PET-OMAD-S (machine-learned potential) run on AlB3N4 (No. 215) (remark: without LO-TO splitting) finished: highest-frequency Γ mode without LO–TO splitting = 1035 cm-1
B3PW91 run on Cu2O2Sr (No. 141) finished: calculated electronic band gap = 3.54 eV; vs experiment: band gap 3.3 eV (tetragonal, direct)
HISS run on AlCaNi3Zn (No. 10) finished: lowest q = 0 optical phonon frequency ν_opt (minus sign if imaginary) = 105.6 cm-1
PET-OMAD-S (machine-learned potential) run on ordered MgSe0.5Te0.5 (No. 156) finished: lowest q = 0 optical phonon frequency ν_opt (minus sign if imaginary) = 41.92 cm-1